Simulation summary

rev-vdW-DF2 predicts that the band of the O-H stretch of hydrogen-bonded OH bonded to Si (mixed with the O-H stretch of hydrogen-bonded OH bonded to Ge; the lower in wavenumber of 2 such; one mode per cell) at the reacting site before the step Ge-O-H* + Hf(NMe2)4 → Ge-O-Hf(NMe2)3* + HNMe2 (earlier: GeCl4 binds at O-H and loses Cl as HCl, then H2O replaces the grafted group's Cl with OH, releasing HCl (three times)) on α-cristobalite SiO2(101) surface with 4.9 single silanol groups per nm² (1.6 nm² cell) (remark: such values missed their lab check in r2SCAN+rVV10) has a harmonic vibrational frequency of 3295 1/cm.
rev-vdW-DF2 predicts that the band of the bend of CH bonded to two C and Co (mixed with the skeletal bend at CH bonded to two C and Co; the 6th highest in wavenumber of 6 such; 5 modes per cell) at the reacting site after the step CoCp(CO)2 → Co(C5H5)(CO)* + CO* on clean Rh(111) (1.0 nm² cell) (remark: such values missed their lab check in r2SCAN+rVV10; the product may have lower forms) has an intensity-weighted mean harmonic frequency of 820 1/cm.
rev-vdW-DF2 predicts that the band of the O-H stretch of OH bonded to Ga (one mode per cell) at the reacting site after the step O-H* + SiMe3(NMe2) → O-SiMe3* + HNMe2 on amorphous InGaZnO4 with 6.9 OH/nm² (1.2 nm² cell) (remark: such values missed their lab check in r2SCAN+rVV10; one small patch, and a learned potential made the glass; the product may have lower forms) has a harmonic vibrational frequency of 3665 1/cm.
r2SCAN gives phosphorus incorporated on the germanium sublattice paired with a missing silicon atom in zinc blende SiGe (an ordered alloy, charge -1, C3v symmetry, local vibrational mode: the only one, 2-fold degenerate) (remark: the ground state's spin is unsure; another spin is lower in r2SCAN) a harmonic frequency of 436 1/cm and a vibrational wavenumber in the harmonic approximation using a cell with 64 sites and a single k point of 436 1/cm.
r2SCAN gives a sulfur substitutional paired with interstitial nitrogen in silicon (Si) (charge 0, Cs symmetry, local vibrational mode: the 3rd highest of 3) (remark: a nearby empty level may soften the modes too much; may depend on the cell's size and k-points) a harmonic frequency of 602 1/cm, a harmonic wavenumber after ¹⁴N → ¹⁵N isotopic substitution at the defect N atom of 600 1/cm and a harmonic frequency with one ²⁸Si atom 1.77 Å from the defect's N replaced by ³⁰Si of 592 1/cm.
PBEsol predicts that the band of the symmetric Hf-N stretch of NH2 bonded to Hf (one mode per cell) at the reacting site after the step N-Hf(NH2)(NEtMe)2* + NH3 → N-Hf(NH2)2(NEtMe)* + HNEtMe (earlier: Hf(NEtMe)4 binds at N-H and loses NEtMe as HNEtMe, then NH3 replaces the grafted group's NEtMe with NH2, releasing HNEtMe) on (0001) surface of β-Si3N4 bearing 6.0 NH2 and 6.0 NH per square nanometer (1.5 nm² cell) (remark: such values missed their lab check in r2SCAN+rVV10; the product may have lower forms; less sure, as it couples to atoms that were held) has a harmonic vibrational frequency of 586 1/cm.
r2SCAN predicts that magnesium incorporated on the silicon sublattice paired with phosphorus incorporated on the carbon sublattice in 4H-silicon carbide (4H polytype, charge -1, C3v symmetry, local vibrational mode: the 4th highest of 5, mostly of atoms other than the defect's Mg, 2-fold degenerate, in a phonon gap) (remark: its lab check passed, but had no case like this) has a harmonic frequency of 708 1/cm and a harmonic mode frequency ω (defect Mg as ²⁶Mg instead of ²⁴Mg) of 707 1/cm.
PBEsol gives the band of the antisymmetric deformation of CH3 bonded to three Mo (the higher in wavenumber of 2 such; one mode per cell) at the reacting site after the step Pt(MeCp)Me3 → Pt(MeCp)Me2* + Me* on clean Mo(110) (1.1 nm² cell) (remark: such values missed their lab check in r2SCAN+rVV10; other bonds also changed, which the equation doesn't show; the product may have lower forms) a harmonic vibrational frequency of 1302 1/cm.
r2SCAN+rVV10 predicts that the band of the Hf-O stretch of O bonded to Hf and two Zr (one mode per cell) at the reacting site after the step O-H* + HfCl4 → O-HfCl3* + HCl on hydroxylated monoclinic ZrO2(-111), with 4.5 bridging OH per nm² (1.3 nm² cell) (remark: such values missed their lab check in r2SCAN+rVV10; the product may have lower forms) has a harmonic vibrational frequency of 652 1/cm and a harmonic vibrational frequency upon H-to-D isotopic substitution of 660 1/cm.
r2SCAN+rVV10 predicts that the band of the wag of NH2 bonded to two Hf (mixed with the Mo-O stretch of O bonded to Hf and Mo; one mode per cell) at the reacting site after the step N-H* + MoO2Cl2 → N-MoO2Cl* + HCl on aminated monoclinic HfO2(001), with 3.8 bridging NH2 and 3.8 bridging OH per nm² (1.1 nm² cell) (remark: such values missed their lab check in r2SCAN+rVV10; the product may have lower forms) has a harmonic vibrational frequency of 785 1/cm.
r2SCAN+rVV10 gives the band of the umbrella of CH3 bonded to C (2 modes per cell) at the reacting site after the step ZnEt2 → ZnEt* + Et* on clean Ir(111) (1.0 nm² cell) (remark: such values missed their lab check in r2SCAN+rVV10; noisy force constants; the product may have lower forms) an intensity-weighted mean harmonic frequency of 1387 1/cm and a harmonic vibrational frequency upon H-to-D isotopic substitution of 1056 1/cm.
r2SCAN+rVV10 predicts that the band of the rock of NH2 bonded to Ga (one mode per cell) at the reacting site after the step N-H* + SiMe3(NMe2) → N-SiMe3* + HNMe2 on GaN(10-10) with NH2 and H coadsorbed one per site on all first-layer Ga and N atoms respectively (1.0 nm² cell) (remark: the product may have lower forms) has a harmonic vibrational frequency of 875 1/cm and a harmonic vibrational frequency upon H-to-D isotopic substitution of 643 1/cm.
HSE06 at r2SCAN's lattice gives carbon incorporated on the oxygen sublattice paired with fluorine incorporated on the oxygen sublattice in bixbyite indium oxide (charge -1, C1 symmetry, local vibrational mode: the 2nd highest of 3) (remark: its lab check passed, but had no case like this; may lie within the host's longitudinal optical band) a harmonic frequency of 671 1/cm.
HSE06 at r2SCAN's lattice gives S on C's site next to interstitial C in C (Fd-3m) (charge +2, C1 symmetry, local vibrational mode: the 2nd highest of 3 found about its light atoms, mostly of atoms other than the defect's C) a harmonic frequency of 1560 1/cm.
rev-vdW-DF2 gives the band of the symmetric C-H stretch of CH3 bonded to Si (3 modes per cell) at the reacting site before the step O-SiMe3* + Al2Me6 → O-Al2Me5* + SiMe4 (earlier: SiMe3(NMe2) binds at O-H and loses NMe2 as HNMe2) on OH-terminated α-Al2O3(0001) with 15.3 bridging OH nm⁻² (1.4 nm² cell) (remark: such values missed their lab check in r2SCAN+rVV10) an intensity-weighted mean harmonic frequency of 2922 1/cm.
PBEsol predicts that a silicon substitutional paired with a silicon substitutional in germanium (Ge) (at the measured lattice, charge 0, D3d symmetry, local vibrational mode: the 3rd highest of 3, shared by the defect's Si and Si, 2-fold degenerate) has a vibrational wavenumber in the harmonic approximation using a cell with 64 sites and a single k point of 348 1/cm.